BaSrPdAl [R3m], indium replacing aluminum, 1 of 7 replaced | rev-vdW-DF2 | electronic DOS in a window of about ±0.4 eV centered on the Fermi energy 0.873 states/eV per atom
BaCa$_2$Mg$_9$ [C2/m], cadmium replacing magnesium (site 2 of 3), 1 of 27 replaced | HSE06 (remark: doubtful: it includes the strain energy of another functional's geometry) | substitution energy E$_{sub}$ -0.4 eV